Calculated properties

Within PET-OMAD-S (machine-learned potential), Al5InNP3As2 in Pm is found to have a lowest Γ-point phonon frequency excluding acoustic modes (imaginary reported as negative) of 62.01 1/cm. Within HSE06, SrHOF in #186 is found to have a volumetric mass density of 3.735 g/cm3, a mean nearest-neighbour (NN) spacing of 1.727 Å, an a-axis lattice constant of 4.069 Å, a lattice parameter c of 7.666 Å and a ⟨dNN⟩ (F site, 13-fold coordination) of 2.793 Å. Within PBEsol, Ba₄PbO₅ in #87 is found to have an orientationally averaged effective hole mass (harmonic average) of 0.779 m_0, a Hill shear modulus of 37.86 GPa, a polycrystalline Young's modulus (Hill) of 98.35 GPa, an elastic modulus C11 of 138.9 GPa and an elastic modulus C12 of 55.74 GPa. Mg₅PbSSe₅ in #146 was studied in PBEsol, where its electron band mass equals 0.29 m_0. AuAg3 in Pmm2 was studied in RPA@r²SCAN (remark: doubtful: it includes the strain energy of another functional's geometry), where its enthalpy of formation equals -0.04 eV per atom. Within HSE06, Nb₂CuAl₃ in #166 is found to have an enthalpy of formation of -0.49 eV per atom. Ta₆W₅Co in #71 was studied in r2SCAN, where its D(E) averaged from about 0.4 eV below to about 0.4 eV above EF equals 0.604 states/eV per atom, its Hill shear modulus equals 102.6 GPa, its polycrystalline Young's modulus (Hill) equals 271.0 GPa, its Poisson's ratio (Voigt–Reuss–Hill average) equals 0.321, its longitudinal acoustic velocity (polycrystalline average) equals 4.727 km/s and its aggregate shear-wave velocity VS equals 2.427 km/s. Within r2SCAN, Cr₅Ge in #65 is found to have a volumetric mass density of 7.939 g/cm3, a mean nearest-neighbour (NN) spacing of 2.420 Å, an a-axis lattice constant of 3.997 Å, a length of lattice vector b of 8.634 Å, a lattice parameter c of 4.032 Å and a ⟨dNN⟩ (Ge site, 14-fold coordination) of 2.646 Å.